DFT results

| Crystal | Case | Method | Nearest-neighbour distance from the molecule's Zr to surface W [Å] | Nearest-neighbour distance from the molecule's N to surface W [Å] | Vertical position of the precursor's Zr atom relative to the topmost non-hydrogen atom of the unperturbed layer, positive above [Å] | net Bader charge of the adsorbed molecule [e] |
|---|---|---|---|---|---|---|
| bare W(110) surface | tetrakis(dimethylamido)zirconium adsorbed on a full inhibitor layer of aniline (bound by aniline → C6H6N* + ½ H2; 2.0 per nm²), less one molecule per cell,, 1.48 nm² supercell | r2SCAN+rVV10 | 3.09 | 2.19 | 0.4 | -0.22 |